A (100)-oriented surface of HfMnFe4 intermetallic (F-43m) was studied in r²SCAN, where its work function Φ equals 4.18 eV.